{"formula": "Cl at the Σ = 5 (310)[001] symmetric tilt grain boundary in bcc W", "case": "solute coverage 1.26 atoms/nm²", "xc": "DFT (PBEsol)", "remark": "the same calculation in r2SCAN missed its lab check", "strongest-binding-site segregation energy, relative to the most stable site in bulk W (negative if bound) [eV]": -2.04}